{"compound": "defect chalcopyrite zinc thiogallate", "space_group": "I-4", "method": "r2SCAN", "lattice vibrational free energy at 50 K [meV atom⁻¹]": 42, "lattice vibrational free energy at 100 K [meV atom⁻¹]": 39, "lattice vibrational free energy at 200 K [meV atom⁻¹]": 24, "lattice vibrational free energy at 298 K [meV atom⁻¹]": 0.0, "lattice vibrational free energy at 600 K [meV atom⁻¹]": -115, "lattice vibrational free energy at 1000 K [meV atom⁻¹]": -327}
{"compound": "NaCl-type scandium monosulfide", "method": "r2SCAN", "lattice vibrational free energy at 50 K [meV atom⁻¹]": 41, "lattice vibrational free energy at 100 K [meV atom⁻¹]": 39, "lattice vibrational free energy at 200 K [meV atom⁻¹]": 26, "lattice vibrational free energy at 298 K [meV atom⁻¹]": 3, "lattice vibrational free energy at 600 K [meV atom⁻¹]": -109, "lattice vibrational free energy at 1000 K [meV atom⁻¹]": -316}
{"compound": "F5O2Pb2V", "space_group": "P-1", "method": "r2SCAN", "lattice vibrational free energy at 50 K [meV atom⁻¹]": 48, "lattice vibrational free energy at 100 K [meV atom⁻¹]": 45, "lattice vibrational free energy at 200 K [meV atom⁻¹]": 28, "lattice vibrational free energy at 298 K [meV atom⁻¹]": 2, "lattice vibrational free energy at 600 K [meV atom⁻¹]": -116, "lattice vibrational free energy at 1000 K [meV atom⁻¹]": -330}
{"compound": "N5Y6", "space_group": "C2/m", "method": "r2SCAN", "lattice vibrational free energy at 50 K [meV atom⁻¹]": 51, "lattice vibrational free energy at 100 K [meV atom⁻¹]": 50, "lattice vibrational free energy at 200 K [meV atom⁻¹]": 40, "lattice vibrational free energy at 298 K [meV atom⁻¹]": 21, "lattice vibrational free energy at 600 K [meV atom⁻¹]": -77, "lattice vibrational free energy at 1000 K [meV atom⁻¹]": -264}